DFT results

free-standing (010) slab of antipolar orthorhombic (Pbca) ZrO2 with 6 cation layers, indexing cell 10.1 Å × 5.3 Å × 5.1 Å, O-to-NH substitution density of 2 per 51 Å² per side by one-shot HSE06 on r²SCAN+rVV10 orbitals and geometries (remark: not checked against measurements; the bare film is only metastable; sensitive to the arrangement of H) → change in ionisation energy from the bare film (from the bulk band edge, mean of both faces) -1.20 eV
freestanding (011)-oriented HfO2 thin film 8 cation layers thick, cut from the ferroelectric orthorhombic Pca2_1 phase, polar c axis, coverage of 4 H2O per 37 Å² on each face by r²SCAN+rVV10 (remark: not checked against measurements; the bare film is only metastable; some molecules are loosely bound and turn easily; sensitive to the arrangement of H) → change in ionisation energy from the bare film (from the bulk band edge, mean of both faces) -0.12 eV
freestanding (101)-oriented Hf0.5Zr0.5O2 thin film 8 cation layers thick, cut from the ferroelectric orthorhombic Pca2_1 phase, polar c axis, alternate Hf and Zr layers, under -3% biaxial strain, OH⁻/H⁺ capping, 1 of each per 35 Å² cell, OH⁻ on the positive face and H⁺ on the negative face by HSE06 on r²SCAN+rVV10 geometries (remark: not checked against measurements; the bare film is only metastable; sensitive to the arrangement of H) → change in ionisation energy from the bare film (from the bulk band edge, mean of both faces) -0.44 eV